Computed values

The Mn-B pair (Mn on Cu's site and interstitial B) in Cu [Fm-3m] (108-site supercell) was studied in RPBE on rescaled r2SCAN geometries (remark: not checked against measurements; the lone B has another site of nearly the same energy), where its binding energy of the lowest-energy configuration found (positive = attractive) equals 0.119 eV.
Within transition-state theory on HSE06-D3(BJ)//r2SCAN+rVV10, the reaction SiH4(g) + Cl* → SiH3* + HCl(g) (exchange with a surface group; the two bonds swap partners) at a surface Ge atom on Cl/Ge(110) (surface supercell of 1.36 nm²) (remark: not checked against measurements; includes the strain of a crowded layer) is found to have a log10 r (r in s⁻¹ per free site), from the gas phase at 1 Torr and 300 °C of -18.6, a log10 r (r in s⁻¹ per free site), from the gas phase at 1 Torr and 400 °C of -15.4 and a log10 r (r in s⁻¹ per free site), from the gas phase at 1 Torr and 500 °C of -13.0.
Mg on Al's site next to Mg on Al's site in wurtzite AlN [P63mc] (charge +1, spin 3/2, about C1 symmetry, nucleus: Al with 4 N at 1.87 to 1.90 Å, 3.75 Å from the atom with the most spin) was studied in PBEsol on HSE06 geometries (remark: not a gapped ground state in this method), where its ²⁷Al quadrupolar coupling constant equals 3.22 MHz and its ∫(ρ↑ − ρ↓) dV over the atom's Voronoi cell equals 0.000 electrons.
The reaction P-O + HBr → P-Br + H-O of one molecule with one P-O bond in BPSG with an atomic ratio B:P:Si = 3:2:14 (modeled as Si<sub>28</sub>B<sub>6</sub>P<sub>4</sub>O<sub>75</sub>) (reacting bond 1.58 Å long, chosen for low transition-state and product energies, attacked atom P bonded to 4 O, leaving atom O bonded to 1 P and 1 Si, angle 137° to the bond) was studied in PBE0-D3(BJ) on r2SCAN+rVV10 geometries (remark: not checked against measurements; the glass is a bond-switching model), where its energy of the pre-reaction complex relative to the gas-phase molecule and the bare glass equals -0.53 eV.
Within r2SCAN molecular dynamics, one impact of a neutral 25 eV Ar atom on fluorinated monoclinic HfO2(-111), with 18.3 F per nm², after adding 6.1 HF per nm² (incident along the normal, on a line that passes 1.12 Å from H 2.2 Å below the top and 0.58 Å from O 2.9 Å below the top, slab at 0 K, depths below the host's highest atom, negative above it) (remark: the total energy wasn't well conserved; one trajectory, not a mean) is found to have a substrate kinetic energy E<sub>k</sub> at 307.7 fs of 8.23 eV and a substrate kinetic energy E<sub>k</sub> at 348.2 fs of 7.12 eV.
A free-standing 0.67 nm thick (0001) film of Re [P63/mmc] (3 atomic layers, 300 K, current along [11-20]) was studied in RPBE on rescaled r2SCAN geometries (remark: not checked against measurements), where its width-normalised ballistic conductance for a chemical potential shift of -0.2 eV equals 13.7 G₀/nm, its width-normalised ballistic conductance for a chemical potential shift of -0.1 eV equals 14.8 G₀/nm, its width-normalised ballistic conductance for a chemical potential shift of +0.1 eV equals 14.1 G₀/nm and its width-normalised ballistic conductance for a chemical potential shift of +0.2 eV equals 12.7 G₀/nm.
gaseous MoF5(hmds) (name: (bis(trimethylsilyl)amido)pentafluoromolybdenum) was studied in ωB97M-V//ωB97X-D3(BJ), where its N 2p contribution to the orbital from which the electron is removed in vertical ionisation equals 41 %, its C 2p contribution to the orbital from which the electron is removed in vertical ionisation equals 28 %, its F 2p contribution to the orbital from which the electron is removed in vertical ionisation equals 11 %, its Mo 4d contribution to the orbital from which the electron is removed in vertical ionisation equals 10 % and its RMS radius of the orbital vacated by vertical ionization equals 2.3 Å.
The P-vacancy pair (P<sub>Ge</sub>–V<sub>Ge</sub>) in α-quartz germanium dioxide [P3<sub>1</sub>21] (most stable geometry for each charge state) was studied in DD-r2SCAN (remark: depends on the cell's size; not checked against measurements), where its relaxation volume at charge -1, Fermi level at the top of the valence band equals -39.9 Å3, its relaxation volume for q = -1, E<sub>F</sub> at the CBM equals -47.5 Å3, its gradient of formation energy against tensile biaxial strain, (001) plane, charge -1, p-type limit (E<sub>F</sub> at VBM) equals 193 meV/%, its strain derivative of the defect formation energy for uniaxial stress along [100] (tensile strain positive), charge state -1, E<sub>F</sub> at the VBM, minimum over defect orientations equals -46 meV/% and its strain coefficient of the formation energy (tension positive) for uniaxial loading along [100] with free lateral relaxation, most positive over orientations, charge -1, Fermi level at E<sub>V</sub> equals 171 meV/%.